DFT results

## orthorhombic HfTi2Cu2NiAl3 (Amm2)
r2SCAN results
formation energy from the elements: -0.46 eV per atom

## trigonal Cd7HgSe8 (P3m1)
PET-MAD-S 1.6 (machine-learned potential) results
formation energy from the elements: -0.70 eV per atom

## trigonal Cd8SSe7 (P3m1)
r2SCAN results
formation energy from the elements: -0.77 eV per atom

## orthorhombic TiNbWAl9 (Fmm2)
PBEsol results
formation energy from the elements: -0.34 eV per atom

## tetragonal Fr2CsH3 (I4/mmm)
r2SCAN results
formation energy from the elements: -0.22 eV per atom

## tetragonal Zr2Cu2GeSiSb2 (P-4m2)
PET-MAD-S 1.6 (machine-learned potential) results
formation energy from the elements: -0.46 eV per atom

## cubic Ru4Al3Sn (Im-3m)
LDA results
remark: doubtful: it includes the strain energy of another functional's geometry
formation energy from the elements: -0.49 eV per atom

## monoclinic CdIn2SiAs3P (Cm)
optB88-vdW results
remark: doubtful: it includes the strain energy of another functional's geometry
formation energy from the elements: -0.16 eV per atom

## tetragonal ZnCd4Se5 (I-4)
r2SCAN+SOC results
formation energy from the elements: -0.77 eV per atom

## tetragonal Fr2CaCl4 (I4/mmm)
r2SCAN results
formation energy from the elements: -2.49 eV per atom

## rhombohedral CaNi2Al (R-3m)
WC results
remark: doubtful: it includes the strain energy of another functional's geometry
formation energy from the elements: -0.37 eV per atom

## hexagonal CaMg7 (P-6m2)
LDA results
formation energy from the elements: 0.00 eV per atom

## monoclinic Ba2Cu2HfS5 (C2/m)
MACE-MPA-0 (machine-learned potential) results
formation energy from the elements: -1.43 eV per atom

## trigonal SiGe7 (P3m1)
AM05 results
remark: doubtful: it includes the strain energy of another functional's geometry
formation energy from the elements: 0.02 eV per atom

## Ba3SrSn2S8 (C2)
PET-OMat-S (machine-learned potential) results
formation energy from the elements: -1.43 eV per atom

## monoclinic PbCd3S4 (Cm)
LDA results
formation energy from the elements: -0.57 eV per atom